| Formula | System | Functional | Remark | ⁷¹Ga QCC (C_Q) [MHz] |
|---|---|---|---|---|
| underdense amorphous InGaZnO4 of density 5.53 g/cm³ | Ga atom (bonded to 4 O at 1.80 to 1.88 Å), non-defective cell, melt-quench realization 6 | HSE06 on r2SCAN geometries | such values missed their lab check; a learned potential made the glass | 14.2 |